crystal & symmetry & system & theory & remark & work function [eV] \\
\hline
Nb5CrMn4 & P4/mmm & (101) facet, 11.9 Å slab & r2SCAN+rVV10 & - & 4.03 \\
PdNiCu2 & R-3m & (11-20) facet, 6.5 Å slab & r2SCAN & doubtful & 4.49 \\
MnRu5Al4 & P4/mmm & (110) facet, 4.2 Å slab & PBEsol+SOC & - & 4.73 \\
WSnS2Se2 & - & Te at the Se position (2-fold site) in a sheet, dopant: Te, 8.33% & HSE06 & doubtful & 5.92 \\
RuZn3 & I4/mmm & (100) facet, 5.6 Å slab & r2SCAN & - & 4.50 \\
IrPt & P4/nmm & (100) facet, 6.8 Å slab & HSE06 & - & 4.89 \\
Ta2NbWC3 & R3m & (11-20) facet, 4.6 Å slab & optPBE-vdW & - & 4.23 \\
NbCrN & P4/nmm & (110) surface, 4.2 Å film & optB88-vdW & - & 3.69 \\
ScRuIn & - & (10-10) film, about 11 Å thick (on the ordered crystal's own axes), with Ge for the outermost In & PBEsol & - & 4.27 \\
Sc2Mn2CSi2 & I4/mmm & (100) facet, 3.8 Å slab & r2SCAN & - & 3.61 \\
TaSn3S6Se2 & - & neutral Sn vacancy defect (next to 6 S) in a sheet, supercell size: 36 atoms & EV93 & doubtful & 5.84 \\
CrPtNi3 & C2/m & (010) facet, 3.6 Å slab & r2SCAN & - & 5.02 \\
Au2GaTe3 & Cc & (010) facet, 6.6 Å slab & PBEsol & - & 5.13 \\
PuBi & Fm-3m & (110) facet, 11.1 Å slab & PBEsol+SOC & not the ground state & 3.57 \\
TaSn2Se6 & C2/m & sheet, 1 layer & LDA & - & 5.43 \\
HfPdSi2 & Pmc21 & (010) surface, 7.0 Å film & PBEsol & - & 3.40 \\
YRhPdZn & F-43m & (110) facet, 9.1 Å slab & HSE06 & - & 3.43 \\
Ca3IrAl3Si2 & P-62m & (10-10) surface, 17.8 Å film & rVV10 & - & 3.12 \\
Ba3Al4 & Immm & (100) facet, 11.4 Å slab & r2SCAN & - & 2.69 \\
Cs2TcBr6 & - & film, in (110) orientation,, roughly 11 angstroms thick, using the ordered phase's crystallographic axes & r2SCAN & - & 5.52 \\
Ca2Au2Al & - & (100) film, about 15 Å thick (on the ordered crystal's own axes), with Hg for the outermost Au & HSE06 & - & 2.74 \\
Ti2Co2Pd & P4/mbm & (101) surface, 9.3 Å film & rev-vdW-DF2 & - & 4.12 \\
Sc2ZrIn & - & film, in (100) orientation,, ~13 Å slab cut parallel to {110} of the tetragonal parent structure, with Ti occupying the outermost Sc sites & PBEsol & - & 3.74 \\
CaSn2 & - & film, in (10-10) orientation,, about 12 Å thick, with germanium in place of the outermost tin & TASK & doubtful & 4.12 \\
LaRuZn & - & film, in (10-10) orientation,, roughly 12 angstroms thick, using the ordered phase's crystallographic axes & HSE06 & - & 2.82 \\
HfTa2Mn3 & - & (110) film, about 9 Å thick, with Re for the outermost Mn & EV93 & - & 4.30 \\
CoAl3 & P-3m1 & (11-20) facet, 8.4 Å slab & BLYP & - & 3.41 \\
Ag5Al2 & I4/mmm & (110) facet, 8.7 Å slab & r2SCAN & doubtful & 4.33 \\
MoRuAl & I4mm & (110) facet, 6.2 Å slab & LDA & - & 4.70 \\
YRh2Sn & P63/mmc & (10-10) surface, 7.7 Å film & HSE06 & - & 3.67 \\
Si2C & I41/amd & (110) facet, 5.7 Å slab & BLYP & - & 4.76 \\
NbRh & Pmma & (110) facet, 7.8 Å slab & PBEsol & - & 4.12 \\